Computed values

We ran TASK on MoSTe (R3m, No. 160) (under 1 GPa) and found that its electron effective mass is 0.54 electron masses. When Cs2AgBiBr6 (Fm-3m) (-0.75% uniaxial strain along [111]) is calculated with GLLB-SC (remark: doubtful), the electron effective mass is 0.30 electron masses. We ran r2SCAN+D3(BJ) on AsNbS4 (I-4, No. 82) and found that its electron effective mass is 0.73 electron masses. We ran AM05 on Mg2O5Zn3 (Cm, No. 8) ((001) in-plane biaxial strain of -1.5%) and found that its electron effective mass is 0.25 electron masses. When BaHfO6PbZr (Pmm2, No. 25) is calculated with PBEsol, the electron effective mass is 0.57 electron masses. We ran r2SCAN on O8SiSnTi2 (Pmmm, No. 47) (under 8 GPa) and found that its electron effective mass is 0.94 electron masses. When C8Si7Sn (P3m1, No. 156) (+2.25% [11-20]/[0001] shear strain) is calculated with PBE, the electron effective mass is 0.41 electron masses. We ran TASK on AlGaAs2 (P-4m2) (on the lattice of AlGaP2) and found that its electron effective mass is 0.40 electron masses. We ran PW91 on BrLiNiO6 (P312, No. 149) and found that its electron effective mass is 1.50 electron masses. We ran PBE on Li8OSe3 (Pm-3m, No. 221) (using the Li8S3O cell parameters) and found that its electron effective mass is 0.44 electron masses. When O6SnSr2Ti (Pmm2, No. 25) (under 5 GPa) is calculated with r2SCAN+D3(BJ)-ATM (remark: doubtful), the electron effective mass is 0.84 electron masses. We ran GLLB-SC on Ge2SbTe5Y (P3m1, No. 156) and found that its electron effective mass is 0.29 electron masses. We ran PBEsol on ScPb2TaO6 (Pmm2) (+2% biaxial strain in the (001) plane, other dimensions held) and found that its electron effective mass is 0.32 electron masses. When AlAsAuI (R3m, No. 160) is calculated with PBE, the electron effective mass is 0.11 electron masses. When GeO2Zn (P4/nmm, No. 129) is calculated with vdW-DF-cx, the electron effective mass is 0.49 electron masses. When a sheet of WMoSe4 (+1% biaxial strain in its plane) is calculated with PBEsol, the electron effective mass is 0.42 electron masses. When Ce3O8Sn (C2/m, No. 12) is calculated with PBEsol (remark: doubtful), the electron effective mass is 5.42 electron masses. We ran PBE on O2Ti (P42/nmc, No. 137) (using the HfO2 cell parameters) and found that its electron effective mass is 0.71 electron masses. Experimentally, unstrained O2Ti (anatase, I41/amd) has an electron mass of 1 m_e (smallest effective mass, slightly oxygen-deficient). We ran PBE on CrMg2O8W (Amm2, No. 38) (remark: doubtful) and found that its electron effective mass is 3.51 electron masses. When Al3Ga5Se8 (P3m1, No. 156) ((0001) in-plane biaxial strain of -1%) is calculated with r2SCAN+rVV10, the electron effective mass is 0.58 electron masses. We ran PBE on Mg2O6SiTi (R3, No. 146) (-3% [1-100] uniaxial strain) and found that its electron effective mass is 2.23 electron masses. When Mg3F2Br4 (I4/mmm) (-1.2% biaxial strain in the (001) plane) is calculated with GLLB-SC, the electron effective mass is 0.45 electron masses. When CaO6Pb2Sr (I-42m, No. 121) (using the SrCaSn2O6 cell parameters) is calculated with optB88-vdW, the electron effective mass is 0.22 electron masses. When O5Ta2 (Pmmn, No. 59) is calculated with PBE, the electron effective mass is 0.48 electron masses. When Hg4PbS5 (Imm2, No. 44) ((100) in-plane biaxial strain of +2%) is calculated with PBE+D3, the electron effective mass is 0.56 electron masses. When CNa4PbTe (R3m, No. 160) is calculated with WC, the electron effective mass is 0.77 electron masses. We ran LDA on InO4ScZn (R3m, No. 160) (+2% [11-20] uniaxial strain) and found that its electron effective mass is 0.27 electron masses. We ran PBEsol on Al2Cu2Se3Te (C2, No. 5) (-0.8% [100] uniaxial strain) and found that its electron effective mass is 0.12 electron masses. We ran r2SCAN on ScSbO3 (R-3) and found that its electron effective mass is 0.78 electron masses. We ran PBEsol on Hf3O8Ti (Immm, No. 71) ((001) in-plane biaxial strain of +1.5%) (remark: doubtful) and found that its electron effective mass is 1.41 electron masses. When MoSe8W3 (Pmm2, No. 25) (-3% [010] uniaxial strain) is calculated with GFN1-xTB (tight binding), the electron effective mass is 0.66 electron masses. We ran r2SCAN on alpha-Ga4GeO8 (C2/m, No. 12) (+6.75% [010]/[001] shear strain) and found that its electron effective mass is 0.28 electron masses.